First-principles data

r2SCAN+U run on BaCu14O8 (space group #50) finished: computed band gap = 1.28 eV
DFT-HSE06 run on ZnTe2 (space group #205) finished: computed band gap = 0.93 eV
DD-r2SCANH with spin-orbit coupling run on wolframite-type indium tantalate finished: computed band gap = 6.22 eV
r2SCAN+rVV10 run on Mg2Zr3N5 (space group #12) finished: computed band gap = 0.00 eV
r2SCAN+U run on double perovskite Pr2CoTiO6 (remark: 4f levels left out) finished: computed band gap = 2.93 eV
r2SCAN+D4 run on TmY2O3BrCl2 (space group P-3m1) (remark: 4f levels left out) finished: computed band gap = 4.14 eV
DFT-HSE06 run on Rb5AlO4 (space group #61) finished: computed band gap = 2.81 eV
DFT-r2SCAN run on ThAu2Sn (space group #194) finished: computed band gap = 0.00 eV
DFT-HSE06 run on ordered Hg0.125Cd0.875Te (space group #216) finished: computed band gap = 1.28 eV
r2SCAN+rVV10 run on NaAgGaAlO4 (space group #156) finished: computed band gap = 2.26 eV
r2SCANh run on Cd2Nb2O7 (space group Fd-3m) finished: computed band gap = 3.41 eV
DFT-HSE06 run on NaSc2PS2 (space group R-3m) finished: computed band gap = 0.95 eV
r2SCAN+rVV10 run on CuZn (space group #187) finished: computed band gap = 0.00 eV [expt.: CuZn (Pm-3m): band gap 0 eV (metallic, no gap)]
DFT-HSE06 run on Hf3TiSn4O12 (space group R-3) finished: computed band gap = 2.60 eV
DFT-HSE06 run on LiTl2CrF6 (space group P-3m1) finished: computed band gap = 4.92 eV
DFT-r2SCAN run on PtBe3Al2 (space group R3m) finished: computed band gap = 0.00 eV
DFT-HSE06 run on BaPbBiAsF4 (space group #156) finished: computed band gap = 1.27 eV
TASK run on SiBCP (space group P3m1) finished: computed band gap = 1.16 eV
DFT-HSE06 run on HgZnO2 (space group R-3m) finished: computed band gap = 2.23 eV
r2SCAN+rVV10 run on Ag3PSe4 (space group #18) finished: computed band gap = 0.64 eV
DFT-HSE06 run on K5Au(CN)4 (space group #160) finished: computed band gap = 2.95 eV
DFT-r2SCAN run on Ta2MoTc2 (space group Cmmm) finished: computed band gap = 0.00 eV
HSE06+D3 run on MoS2 (molybdenum disulfide) (space group #194) finished: computed band gap = 1.23 eV
DFT-HSE06 run on Ge2Si5As (space group #164) finished: computed band gap = 0.72 eV